{"compound": "SrLiAuGeS2Se2", "space_group": "P1", "method": "DFT (PBEsol)", "remark": "doubtful: the cell and its end members may not have kept one structure", "energy of mixing from SrLi2GeS2Se2 and SrAu2GeS2Se2 in the C2 structure [meV/atom]": 19.98}